We ran rev-vdW-DF2 on the reaction AlH(CH3)2* → Al(CH3)2* + H* on Al-terminated RuAl(100) precovered with 1.9 tmm per nm² (1.07 nm² cell, tmm: trimethylenemethane) (remark: this method missed its lab check on clean surfaces' barriers) and found that its activation barrier from the adsorbed reactant is 1.44 eV, its reverse activation barrier from the separately adsorbed products is 0.66 eV, its energy of the transition state relative to the gas-phase reactant is -0.56 eV and its energy of the transition state less that on the clean surface, both relative to the gas is 0.35 eV.
We ran HSE06 on C on O's site next to interstitial H in beta-Ga2O3 in C2/m (on the O site with 3 Ga neighbours at a mean 1.91 Å, net spin 1 μB at charge 0 and 0 μB at charge -1) (remark: one charge is never the lowest (negative U); the host also self-traps holes; such energies were too low in their lab check) and found that its vertical emission energy if radiative (hole capture at charge -1) is 1.37 eV and its vertical photoionization energy (hole release from charge 0) is 3.60 eV.
When Si2H6(ads) → 2 SiH3(ads) on NiSi2(111) (Si-terminated) with a preadsorbed Cl coverage of 9.5 nm⁻² (1.15 nm² cell) is calculated with rev-vdW-DF2 (remark: not checked against measurements; the surface itself rearranges; the layer rearranges into a higher form than its reference, and a lower one may exist), the reaction energy (each species adsorbed separately) is 0.97 eV.
We ran ωB97M-V/C-PCM//B3LYP-D4 on aqueous HF cleaving the Si-Si bond of SiH(NH2)2-SiH3 (silicon-rich nitride, cluster model) (3 further explicit waters, etchant at 1 mol/L, associative path) (remark: this method missed its lab check; the change with temperature is unreliable; probably overstates the barrier, as another protonated group would leave first) and found that its log10 of the Eyring rate per bond in s⁻¹ (80 °C, 1 mol/L of etchant) is 4.4.
We ran HSE06 on Y_C in diamond (carbon) (charge +2, spin 3/2, about C3v symmetry) (remark: the ground state is unsure) and found that its net spin on all the C atoms is 2.70 electrons and its net spin on all the Y atoms is 0.30 electrons.
We ran HSE06 ΔSCF on r2SCAN+rVV10 geometries on a Cl atom (bonded to Zr, and to Hf of the surface; one of 2 alike) of intact adsorbed ZrCl4 on bare monoclinic HfO2(001) (coverage 0.95 per nm²) (remark: its lab check passed, but had no case like this; the surface is metastable, as it has a lower form; partly dissociated, with a bond stretched by over 18%; a bond of the surface opens) and found that its core-level Cl 2p3/2 binding energy (from the vacuum level of the adsorbate-free surface, calibrated to one measured line) is 204.16 eV.
When an O atom (of a hydroxyl; neighbours In at 2.15 Å (which has 5 O), In at 2.20 Å (6 O), In at 2.25 Å (6 O); H at 0.986 Å; 0.99 Å from the defect) at interstitial H (charge +1; as a hydroxyl; nearest metals In at 2.5 Å, In at 2.7 Å, Ga at 2.7 Å, In at 2.7 Å and In at 2.9 Å) in amorphous In-Ga oxide (In:Ga = 2:1) (1 eV broadening, energy scale calibrated to ZnO's measured peak) is calculated with r2SCAN with a full core hole (remark: such values missed their lab check; a learned potential made the glass), the onset of the O K-edge absorption (where the cross-section reaches 0.25 Mb) is 533.80 eV, the centroid of the O K-edge absorption (over 528 to 548 eV) is 539.42 eV, the peak energy of the O K-edge absorption (1st of 4 peaks) is 535.0 eV, the peak energy of the O K-edge absorption (2nd of 4 peaks) is 537.5 eV, the peak energy of the O K-edge absorption (3rd of 4 peaks) is 539.8 eV and the peak energy of the O K-edge absorption (4th of 4 peaks) is 541.5 eV.
We ran DD-PBE0 on HSE06 geometries on Be on Al's site next to Zr on Al's site in wurtzite AlN in P63mc (charge +1, spin 1/2, about C1 symmetry, nucleus: Al with 4 N at 1.87 to 1.90 Å, 1.89 Å from the atom with the most spin, the lower in isotropic coupling's size of 2 such) (remark: the isotropic part lacks core polarization) and found that its isotropic ²⁷Al hyperfine coupling a is -27.2 MHz and its axial ²⁷Al hyperfine coupling b (A∥ = a + 2b) is 1.06 MHz.
We ran GGA-PBEsol on randomly placed Cu atoms on Hf sites in HfN in Fm-3m (2.9 per 100 lattice sites, or 6% of the Hf sites) and found that its density is 13.6 g/cm³ and its volume change from the perfect crystal with as many sites (uncertain by 0.5 points or more) is -0.1 %.
We ran HSE06 on interstitial Ag in β-Si3N4 in P63/m (charge -2, spin 1/2, about Cs symmetry, nucleus: Si with 4 N at 1.67 to 1.74 Å, 5.55 Å from the atom with the most spin) (remark: this charge is never the stable one) and found that its net spin on the atom (in its Voronoi cell) is 0.003 electrons, its net s spin on the atom (in its PAW sphere) is 0.001 electrons and its net p spin on the atom (in its PAW sphere) is 0.002 electrons.
When an O atom (bonded to 3 Ga; 3.82 Å from the defect) at interstitial H (charge -1; as H on metal; nearest metals Zn at 1.6 Å, Ga at 1.7 Å, Ga at 3.0 Å, Ga at 3.1 Å and Ga at 3.6 Å) in amorphous GaZnO_x (Ga/Zn = 5/1) is calculated with r²SCAN (remark: such values missed their lab check; a learned potential made the glass; usually not the lowest form at this charge), the quadrupole coupling C_Q of ¹⁷O is 5.68 MHz and the field-gradient asymmetry η is 0.28.
When interstitial Ag (Ag_i) diffusion in zirconium diboride (ZrB2) in P6/mmm, #191 is calculated with optB86b-vdW on r2SCAN geometries (remark: not checked against measurements), the energy of the true interstitial above the lowest form, where it takes a host atom's site is 3.67 eV.